Computed values

According to LAK, a two-dimensional crystal of MoW3Te8 has a computed direct gap E_g,dir of 1.103 eV.

According to r2SCAN0, w-AlN has a computed direct gap E_g,dir of 6.643 eV. In the lab, AlN (P63mc) shows a band gap of 6.0 eV (hexagonal).